{"compound": "orthorhombic As2SO6", "space_group": "P2_12_12, #18", "method": "HSE06 with spin-orbit coupling", "calculated band gap Eg [eV]": 5.75}